First-principles data

According to r2SCAN, IrSiV₆ (100) [Pm-3, No. 200] has a surface energy of 2.68 J/m². At the r2SCAN level, Au₂Lu (112) [I4/mmm, No. 139] shows a work function of 3.41 eV. At the r2SCAN level, the (321) surface of V6IrAl [Pm-3] shows a surface energy of 3.04 J/m². According to HSE06, Y2MoO5 [Pnma] has a calculated band gap of 2.65 eV. At the G₀W₀@r2SCAN, before the exciton level, (C₆H₁₃N₂)(H₂AsO₄)·H₂O [P-1, No. 2] shows a calculated band gap by G0W0, before the exciton of 7.44 eV. At the r2SCAN+rVV10 level, Sm₂TeTl [R-3m, No. 166] shows a volume of 30.7 Å³ per atom. At the r2SCAN+rVV10 level, Cd₃MgSr₃ [C2/m, No. 12] shows a shear modulus of 10 GPa and a Young's modulus of 26 GPa. At the the study of adsorption in HSE06 (starting from r2SCAN's structures) level, corundum-type Mg₄O₉Ta₂ (0001) shows an adsorption energy of OH by HSE06 of 2.13 eV.